Computed values

When tetragonal Pb2ZrO2Se2 (I4/mmm, #139) (+1% [110] uniaxial strain) is calculated with PET-OMAD-S (machine-learned potential), the volume is 20 Å³/atom.